With r2SCAN+rVV10, we obtain for isolated Al_ad on H:Si(100)-(2×1) (one Si–H bond per dimer atom) (remark: may depend on the cell and k-mesh) a distance to the closest Si atom at the transition state for the easiest surface hop of 2.71 Å, a perpendicular height at the transition state for the most favourable hop, referenced to the clean surface's highest atom of -0.82 Å, a net atomic charge from Bader analysis at the saddle of the easiest hop of 0.72 e and an absolute Hirshfeld spin moment of the adatom at the saddle point of the easiest hop of 0.00 Bohr magnetons.